garnet-type La3Sc2Ga3O12 | PBEsol | mass density 5.75 g/cm³ | decomposition energy ΔE_d (compound minus competing phases) -31 meV atom⁻¹
NiSi2B29As31 in Cm | r²SCAN | mass density 5.19 g/cm³ | crystal binding energy relative to isolated atoms 4.56 eV atom⁻¹
orthorhombic titanium tantalum rhenium nitride Ti2TaRe5N12 in #38 | r²SCAN | mass density 10.60 g/cm³ | decomposition energy ΔE_d (compound minus competing phases) -34 meV atom⁻¹ | crystal binding energy relative to isolated atoms 6.28 eV atom⁻¹ | D(E_F) 0.02 per eV per atom
monoclinic AuInO2F2 in #10 | optB86b-vdW | mass density 7.16 g/cm³ | decomposition energy ΔE_d (compound minus competing phases) 71 meV atom⁻¹
cubic LiI | r2SCAN+rVV10 | mass density 4.17 g/cm³ | decomposition energy ΔE_d (compound minus competing phases) -940 meV atom⁻¹ | crystal binding energy relative to isolated atoms 2.89 eV atom⁻¹ [measured: density = 4.061 g/cm³ (NaCl structure, 298 K, X-ray density, X-ray diffraction), cohesive energy = 529 kJ/mol (heats of formation)]
monoclinic strontium bismuth oxide Sr4Bi2O9 in #14 | r²SCAN | mass density 6.54 g/cm³ | decomposition energy ΔE_d (compound minus competing phases) -10 meV atom⁻¹ | crystal binding energy relative to isolated atoms 4.69 eV atom⁻¹
cubic calcium iridium oxide Ca4Ir6O19 in #197 | r²SCAN | mass density 7.19 g/cm³ | decomposition energy ΔE_d (compound minus competing phases) 36 meV atom⁻¹ | crystal binding energy relative to isolated atoms 5.15 eV atom⁻¹ | D(E_F) 0.19 per eV per atom
triclinic Zn30OTe24S5 in #1 | HSEsol | mass density 5.61 g/cm³
monoclinic magnesium tin vanadium oxide Mg5SnV12O36 in #12, spin polarization neglected | r²SCAN | mass density 3.88 g/cm³ | crystal binding energy relative to isolated atoms 5.74 eV atom⁻¹
orthorhombic Lu3SiC in #63 | r²SCAN | mass density 9.42 g/cm³ | decomposition energy ΔE_d (compound minus competing phases) 12 meV atom⁻¹ | crystal binding energy relative to isolated atoms 5.67 eV atom⁻¹ | D(E_F) 0.37 per eV per atom
tetragonal Na2MgSbBr in #129 | optB86b-vdW | mass density 3.25 g/cm³ | decomposition energy ΔE_d (compound minus competing phases) 31 meV atom⁻¹
Fe4AlSi3 in P4/mmm | r²SCAN | mass density 6.69 g/cm³ | decomposition energy ΔE_d (compound minus competing phases) 1 meV atom⁻¹ | crystal binding energy relative to isolated atoms 4.83 eV atom⁻¹ | D(E_F) 0.26 per eV per atom
LiNi16Si24Te8 in R-3m | r²SCAN | mass density 5.54 g/cm³ | decomposition energy ΔE_d (compound minus competing phases) 74 meV atom⁻¹ | crystal binding energy relative to isolated atoms 4.52 eV atom⁻¹ | D(E_F) 0.42 per eV per atom
orthorhombic ruthenium gallium aluminum germanide Ru4GaAl4Ge in #51 | r2SCAN-L | mass density 7.88 g/cm³ | D(E_F) 0.31 per eV per atom
hexagonal Mg-Pt compound MgPt in #194 | r²SCAN | mass density 10.74 g/cm³ | crystal binding energy relative to isolated atoms 4.45 eV atom⁻¹ | D(E_F) 0.345 per eV per atom
tetragonal Ti-Ta-Au compound Ti7TaAu8 in #99 | r²SCAN | mass density 12.85 g/cm³ | decomposition energy ΔE_d (compound minus competing phases) 16 meV atom⁻¹ | crystal binding energy relative to isolated atoms 4.69 eV atom⁻¹ | D(E_F) 0.48 per eV per atom
orthorhombic Mg-Pt compound Mg5Pt2 in #72 | r²SCAN | mass density 6.72 g/cm³ | decomposition energy ΔE_d (compound minus competing phases) 10 meV atom⁻¹ | crystal binding energy relative to isolated atoms 3.51 eV atom⁻¹ | D(E_F) 0.38 per eV per atom
orthorhombic La2GdHfO5N in #36 | r²SCAN | mass density 7.38 g/cm³ | decomposition energy ΔE_d (compound minus competing phases) 66 meV atom⁻¹ | crystal binding energy relative to isolated atoms 7.06 eV atom⁻¹
triclinic vanadium molybdenum oxide V2Mo2O11 in #1 | r2SCAN+rVV10 | mass density 4.08 g/cm³ | decomposition energy ΔE_d (compound minus competing phases) 22 meV atom⁻¹ | crystal binding energy relative to isolated atoms 5.81 eV atom⁻¹
orthorhombic calcium lead sulfide CaPbS2 in #65 | r2SCAN+rVV10 | mass density 5.24 g/cm³ | decomposition energy ΔE_d (compound minus competing phases) 23 meV atom⁻¹ | crystal binding energy relative to isolated atoms 4.42 eV atom⁻¹
tetragonal CsNb16Si4Te16 in #87 | r2SCAN+rVV10 | mass density 5.98 g/cm³ | decomposition energy ΔE_d (compound minus competing phases) -24 meV atom⁻¹ | crystal binding energy relative to isolated atoms 5.31 eV atom⁻¹ | D(E_F) 0.11 per eV per atom
tetragonal lithium nickel silicide LiNi2Si2 in #139 | PBEsol | mass density 4.53 g/cm³ | decomposition energy ΔE_d (compound minus competing phases) 102 meV atom⁻¹ | D(E_F) 0.37 per eV per atom
tetragonal K2PdSi5S12 in #85 | r²SCAN | mass density 2.19 g/cm³ | decomposition energy ΔE_d (compound minus competing phases) 11 meV atom⁻¹ | crystal binding energy relative to isolated atoms 4.13 eV atom⁻¹
triclinic Cu12Hg5CdIn11BS30 in #1 | r2SCANh | mass density 5.30 g/cm³